Computed values

In the lab, Pt0.5Ni0.5 (alloy, Fm-3m) shows a formation enthalpy of -9.264 kJ/mol (298 K, solid solution, from solid Pt and Ni). We ran RPBE on L10 NiPt in P4/mmm (spins ferromagnetic) and found that its formation energy is -0.11 eV per atom.
When HfWO4 in #7 is calculated with DFT-PBE, the formation energy is -2.49 eV per atom.
When AlB3Sb4 in C2/m is calculated with DFT-r2SCAN (remark: doubtful: it includes the strain energy of another functional's geometry), the formation energy is 0.30 eV per atom.
We ran SevenNet-0 (machine-learned potential) on IrCo2Al in #123 (remark: doubtful: it relaxed to a cell whose proportions differ from the given one's by over 8%) and found that its formation energy is -0.19 eV per atom.
When MnHg2Pb2 in #69 is calculated with DFT-PBE (remark: doubtful: it includes the strain energy of another functional's geometry), the formation energy is 0.23 eV per atom.
When ZnIn6GeN8 in #156 is calculated with DFT-PBE, the formation energy is 0.07 eV per atom.
When BaFe9Ge2 in #141 is calculated with DFT-PBE, the formation energy is 0.10 eV per atom.
When ordered RuGe0.75Si0.25 in #146 is calculated with rev-vdW-DF2 (remark: doubtful: it includes the strain energy of another functional's geometry), the formation energy is -0.24 eV per atom.
We ran DFT-PBEsol on BaPO2I in #63 and found that its formation energy is -1.94 eV per atom.
When ZrTaAlC in #187 is calculated with optB88-vdW (remark: doubtful: it includes the strain energy of another functional's geometry), the formation energy is -0.67 eV per atom.
We ran PET-OMat-S (machine-learned potential) on AsGa3N4 in #156 and found that its formation energy is -0.09 eV per atom.
When Y3GaN4 in #215 is calculated with DFT-PBEsol, the formation energy is -1.17 eV per atom.